SiC (space group F-43m, cubic), Si-site Ga in the core of the 90° Si-core Shockley partial, Burgers vector 1/6⟨112⟩, line along ⟨110⟩, glide plane (111), core structure: glide set, with the double-period reconstruction, one defect per 12.3 Å of line by r2SCAN → dNN(Ga) at the dislocation core, q = +1 1.92 Å, Loewdin partial charge of the gallium atom at the dislocation core, for overall defect charge +1 0.57 e, distance of the lowest-energy site from the dislocation core centre, charge state +1 0.8 Å, percentage excess in Voronoi volume, in the pristine core, at its preferred site in charge state +1 11.7 %